Calculated properties

isolated slab with 6 metal-atom layers built from bulk P21/c Hf0.5Zr0.5O2 in the (010) orientation, Hf and Zr in alternate planes, in-plane lattice relaxed, with areas as cut, bare by HSE06 on r2SCAN+rVV10 geometries (remark: not checked against measurements) → surface formation energy (mean of both faces) 1.30 J/m2, E_rel (reference: bulk monoclinic P21/c) 360.5 meV per cation, abs(E_vac(top face) − E_vac(bottom face)) 0.03 eV
a free-standing (011) film of 6 cation layers cut from polar orthorhombic (Pca21) ZrO2, polar axis c, 1×2 cell, with 1 × (O²⁻ added on the positive face and O²⁻ taken off on the negative face) per 76 Å² cell by HSE06 on r2SCAN+rVV10 geometries (remark: not checked against measurements) → surface formation energy (mean of both faces) 1.45 J/m2, E_rel (reference: bulk monoclinic P21/c) 632.9 meV per cation, energy of the parent bulk crystal relative to the bulk monoclinic (P21/c) phase 62.7 meV per cation, vacuum level offset ΔE_vac (positive polar face minus negative polar face) 0.33 eV
isolated slab with 4 metal-atom layers built from bulk P21/c HfO2 in the (111) orientation, bare by one-shot HSE06 on r2SCAN+rVV10 orbitals and geometries (remark: not checked against measurements) → surface formation energy (mean of both faces) 1.35 J/m2, E_rel (reference: bulk monoclinic P21/c) 513.7 meV per cation